First-principles data

Q: What does r²SCAN0 give for CsNO3 (Pmmn)?
A: The calculated smallest direct gap is 6.343 eV.

Q: What does LDA (VWN) give for CdFeSn (P4/nmm)?
A: The magnetic moment is 0.00 μB per atom.

Q: What does WC give for BaMg2Pt (R3m)?
A: The density of states within about 0.2 eV of the Fermi level is 0.616 states/eV per atom and the mean Fermi velocity is 4.599 10⁵ m/s.

Q: What does DFT-r2SCAN give for Pb4CaSe3S2 (Cm)?
A: The calculated band gap is 1.32 eV.

Task: estimate the DFT-PBEsol result for β-HfBaP2O8 (+1.5% biaxial strain in the (0001) plane) (remark: without LO-TO splitting).
Answer: highest zone-center phonon 1174 cm⁻¹

Q: What does HSEsol+SOC give for Ba2Mn2FeCoP4 (C222) (at 3 GPa)?
A: The density of states within about 0.2 eV of the Fermi level is 0.396 states/eV per atom.

Q: What does BEEF-vdW give for BiCdCs (P4/nmm) (+3.6% shear strain between [100] and [001])?
A: The density of states within about 0.2 eV of the Fermi level is 0.134 states/eV per atom.

Task: estimate the r²SCAN+D3(BJ) result for rock salt NbC (Fm-3m) (+1% biaxial strain in the (110) plane).
Answer: density of states within about 0.2 eV of the Fermi level 0.354 states/eV per atom, mean Fermi velocity 8.365 10⁵ m/s, Drude plasma energy (mean over directions) 7.632 eV, resistivity times mean free path, ρλ (mean over directions) 7.183 10⁻¹⁶ Ω m², energy relative to the unstrained cell 4.431 meV/atom and mean in-plane stress, positive in tension 6.216 GPa

Q: What does vdW-DF-C09 give for delta-YH2 (Fm-3m)?
A: The calculated band gap is 0.00 eV.

Task: estimate the optB86b-vdW result for CrTi2 (Cmcm) (remark: doubtful: it includes the strain energy of another functional's geometry).
Answer: formation energy 0.05 eV per atom

Task: estimate the DFT-r2SCAN result for Si2Te3S (C2).
Answer: hole mass (harmonic mean over directions) 0.788 m_e, highest zone-centre vibration of the computed cell 470.4 cm⁻¹ and energy of mixing from SiS2 and SiTe2 in the I-42d structure 28.12 meV/atom

Task: estimate the BEEF-vdW result for C11b AlCr2.
Answer: lowest optical phonon at the zone centre (negative if imaginary) 229.2 cm⁻¹

Task: estimate the PBEsol+SOC result for Ni2Co2ScMg (Imm2).
Answer: density of states within about 0.4 eV of the Fermi level 1.081 states/eV per atom, largest spin moment on one atom 1.103 μB and largest orbital moment on one atom, in size 0.073 μB

Task: estimate the DFT-HSE06 result for Al2Pt5La (I4/mmm) (remark: without LO-TO splitting).
Answer: highest zone-center phonon 342 cm⁻¹

Q: What does DFT-HSE06 give for CuAgLaSr (F-43m) (on the lattice of CaLaAgCu)?
A: The density of states within about 0.2 eV of the Fermi level is 0.663 states/eV per atom and the mean Fermi velocity is 4.478 10⁵ m/s.

Task: estimate the PET-OMAD-S (machine-learned potential) result for Ti2MoZrSi4 (Pm) (remark: without LO-TO splitting).
Answer: highest zone-center phonon 435 cm⁻¹